First-principles data

Formula, Space group, System, Theory, Remark, Result, experimental value
CdLi2Cl2Br2, "Cmmm, orthorhombic", constrained to the Li2MgCl2Br2 lattice, GGA-PBEsol, without LO-TO splitting, ω_max(Γ) 315 cm-1, -
ZnAg2SiS2Te2, "C2, monoclinic", -, r²SCAN, -, volume per atom 25 Å3/atom, -
Cu2Ni3Y, "P6/mmm, hexagonal", -0.75% equibiaxial strain in (0001), LDA, -, density of states within about 0.2 eV of the Fermi energy 0.667 states/eV per atom, -
Na2GeBr2Cl2, "Cmmm, orthorhombic", uniaxially strained by +2% along [010], GGA-PBEsol, without LO-TO splitting, ω_max(Γ) 210 cm-1, -
Li6PO5I, "F-43m, cubic", -, BLYP, -, direction-averaged optical dielectric constant 3.008; zero-frequency electronic refractive index (directional average) 1.734; optical anisotropy Δn (ne − no) 0.000, -
VB4, "Immm, orthorhombic", -, r²SCAN, -, E_form -0.3 eV per atom, -
beta-Ga2O3, C2/m, -, vdW-DF3-opt1, -, calculated Eg^dir 2.156 eV, "smallest direct gap 4.9 eV (β, ARPES)"
GeZr2S3Se3, "P3m1, trigonal", "(10-10) plane strained biaxially by +1.5%, remaining dimensions unchanged", r2SCAN+rVV10, doubtful: the gap is so narrow that the bands may be crossed or inverted, calculated energy gap 0.1 eV, -
tetragonal YNbO4, I41/a, "+2.4% biaxial strain in the (001) plane, other dimensions held", r²SCAN, -, lowest q = 0 optical phonon frequency ν_opt (minus sign if imaginary) 119.0 cm-1; direction-averaged optical dielectric constant 4.339; zero-frequency electronic refractive index (directional average) 2.083; optical anisotropy Δn (ne − no) -0.077, -
MgPtPd2, P4/mmm, +1% biaxial strain in the (001) plane, HSE12s, -, density of states within about 0.2 eV of the Fermi energy 0.564 states/eV per atom; average electron speed at the Fermi level 5.592 10⁵ m/s; E(ε) − E(0) 0.918 meV/atom; ⟨σ∥⟩ (tension positive) 0.854 GPa, -
Nb5Cr, Cmmm, -, HSE, without LO-TO splitting, ω_max(Γ) 258 cm-1, -
antimony tritelluride, "I41md, tetragonal", -, GGA-PBEsol, -, E_form 0.1 eV per atom, "Sb2Te3 (rhombohedral, R-3m): formation enthalpy -56.5 kJ/mol (298 K)"
HgPtS2, "P3m1, trigonal", -, RPA@r2SCAN, doubtful: it includes the strain energy of another functional's geometry, E_form -0.3 eV per atom, -
CsICl6, "R-3m, rhombohedral", -, EV93, -, direction-averaged optical dielectric constant 3.454; zero-frequency electronic refractive index (directional average) 1.858; optical anisotropy Δn (ne − no) 0.106, -
NbTl3O4, "Imm2, orthorhombic", at 6 GPa, r²SCAN, -, low-frequency dielectric constant 17, -
AuCaBaP, "F-43m, cubic", -, GGA-PBEsol, doubtful, low-frequency dielectric constant 48, -